Calculated properties

Task: estimate the HISS result for V_P near the interface of an Al2O3 layer on the In-terminated InP(001) surface (7.9 Å into the InP from interface 2, the lower cation-terminated (001) face of InP against Al2O3, at a site bonded to 4 In) (remark: one site in one model; the same calculation in HSE06 missed its lab check).
Answer: spacing of the (q/q−1) and (q+1/q) charge transition levels, U_eff = ε(q/q−1) − ε(q+1/q), at q = +2 -0.25 eV, spacing of the (q/q−1) and (q+1/q) charge transition levels, U_eff = ε(q/q−1) − ε(q+1/q), at q = +1 0.99 eV and spacing of the (q/q−1) and (q+1/q) charge transition levels, U_eff = ε(q/q−1) − ε(q+1/q), at q = 0 -0.18 eV